[PBEsol+D3] monoclinic Li4SnPbS4Se2 (Cm, No. 8) (remark: doubtful: it includes the strain energy of another functional's geometry): energy of mixing from Li2SnS2Se and Li2PbS2Se in the Cmc21 structure = -0.210 meV/atom